Compound, Space group, System, Functional, Remark, Result
wurtzite ZnO, P6₃mc, "Ga-vacancy pair (Ga_Zn–v_Zn), charge +1, spin 1, about Cs symmetry, nucleus: Zn with 4 O at 1.94 to 2.00 Å, 2.0 Å from the atom with the most spin, mean of 2 alike, the higher in isotropic coupling's size of 2 such", DD-PBE0 on HSE06 geometries, -, quadrupole coupling eQVzz/h of ⁶⁷Zn 17.3 MHz; net spin on the atom (in its Voronoi cell) 0.007 electrons
beta-Si₃N₄, -, "Zn-for-Si substitution (Zn_Si), charge 0, spin 1, about Cs symmetry, nucleus: Zn with 4 N at 1.89 to 1.99 Å, part of the defect, 1.95 Å from the atom with the most spin", PBEsol on HSE06 geometries, "the sign means little, as η is near 1", quadrupole coupling eQVzz/h of ⁶⁷Zn 11.8 MHz
monoclinic indium gallium zinc oxide InGaZnO₄, P2/m, "Mg-F pair (Mg_Zn–Fᵢ), Ga and Zn ordered in rows, charge 0, spin 1/2, about C1 symmetry, nucleus: Zn with 5 O at 1.96 to 2.08 Å, 2.08 Å from the atom with the most spin", PBEsol on HSE06 geometries, "a lower, rearranged state exists", quadrupole coupling eQVzz/h of ⁶⁷Zn -12.3 MHz; net spin on the atom (in its Voronoi cell) 0.017 electrons
diamond cubic Si, Fd-3m, "Zn on Si's site next to interstitial Cu, charge 0, spin 1/2, about Cs symmetry, nucleus: Zn with 4 Si at 2.27 to 2.55 Å and 1 Cu at 2.32 Å, part of the defect, 2.55 Å from the atom with the most spin", DD-PBE0 on HSE06 geometries, "the sign means little, as η is near 1", quadrupole coupling eQVzz/h of ⁶⁷Zn -34.5 MHz